Computed values

Crystal; Case; Method; Remark; Decades of uptake selectivity, TiN(100) over Si3N4, at 150 °C; Decades of uptake selectivity, TiN(100) over Si3N4, at 250 °C
bare TiN(100) versus amorphous Si3N4 with 4.3 NH2 and 4.3 NH per nm²; "initial uptake of RuO4 after the inhibitor isopropanol (100 Pa; a layer with a one-molecule gap in each cell wherever it stays), precursor at 10 Pa"; transition-state theory on optB88-vdW//r2SCAN+rVV10 (no better than guessing on published processes); "r2SCAN+rVV10 missed its lab check on sticking probabilities; first steps on ideal surfaces, not a film's selectivity; one patch of a glass that a learned potential made; the slab has a lower form; this approach missed its lab check on selectivity; uptake on Si3N4 is rough; uptake on TiN(100) is rough"; 7.9; 7.3